DFT results

Pb2Ti3O8 (lead titanium oxide) (space group C2/m) by r2SCAN+U -> calculated E_gap 2.18 eV
NdBi2TiNbO9 (space group P21), (11-3) slab by r²SCAN -> surface energy σ 0.99 J m-2
GaGe2Bi (space group I-42d), (001) surface by r2SCAN+rVV10 -> surface energy σ 0.72 J m-2
BaSrGdBiO6 (space group P-1) by r²SCAN -> E_f -2.62 eV atom⁻¹